ZnInGaO4 (R3m), P on In's site, ordered model, charge +2, no free-carrier scattering, 1e20 defects/cm³ by PBEsol (partly with r²SCAN force constants) + T-matrix and Boltzmann transport (remark: the same calculation in r2SCAN missed its lab check on dopants that give free carriers; the defect's scattering is probably a little low; the real, disordered material conducts heat much less well) => average phonon-defect scattering rate at 0.5 THz due to force-constant changes only 0.034 ns⁻¹, average phonon-defect scattering rate at 1 THz due to force-constant changes only 0.56 ns⁻¹, average phonon-defect scattering rate at 1.5 THz due to force-constant changes only 3.0 ns⁻¹, average phonon-defect scattering rate at 2 THz due to force-constant changes only 15 ns⁻¹
zinc-blende GaP (F-43m), interstitial B, charge +1, no free-carrier scattering, 1e20 defects/cm³ by PBEsol (partly with r²SCAN force constants) + T-matrix and Boltzmann transport (remark: the same calculation in r2SCAN missed its lab check on dopants that give free carriers; the defect's scattering is probably a little low; from a small supercell, whose images affect the defect strongly) => average phonon-defect scattering rate at 0.5 THz due to force-constant changes only 0.15 ns⁻¹, average phonon-defect scattering rate at 1 THz due to force-constant changes only 5.8 ns⁻¹, average phonon-defect scattering rate at 1.5 THz due to force-constant changes only 130 ns⁻¹, average phonon-defect scattering rate at 2 THz due to force-constant changes only 74 ns⁻¹, average phonon-defect scattering rate at 3 THz due to force-constant changes only 65 ns⁻¹